orthorhombic HgPt3O6 in Cmmm | HSEsol | calculated E_g^dir 1.108 eV
trigonal Zn2CdSe3 in P3m1, at p = 1.5 GPa | SCAN+rVV10 | atomic volume 23.7 Å^3/atom
monoclinic Al3GaPAs3 in Cm | r2SCAN meta-GGA | theoretical density 3.794 g/cm³ | ⟨d_NN⟩ 2.415 Å | unit-cell edge length a 13.19 Å | b 3.978 Å | lattice parameter c 6.887 Å | lattice angle β of the conventional cell 100.1 deg
tetragonal HgNa2Te2 in I4/mmm | N12 (remark: doubtful) | directionally averaged hole effective mass (harmonic mean) 0.789 mₑ
monoclinic WTa5 in C2/m | r2SCAN meta-GGA | unit-cell edge length a 10.40 Å | b 3.259 Å | lattice parameter c 6.588 Å | theoretical density 17.07 g/cm³ | ⟨d_NN⟩ 2.800 Å | lattice angle β of the conventional cell 108.5 deg
orthorhombic Y3PS2 in Immm | r2SCAN meta-GGA | bulk modulus B_0 95 GPa
tetragonal Al2Mn in P4/mmm | HSE03 (remark: doubtful) | atomic volume 17.9 Å^3/atom
tetragonal Al3Ir2Mn in P4/mmm | r2SCAN meta-GGA (remark: doubtful) | atomic volume 13.5 Å^3/atom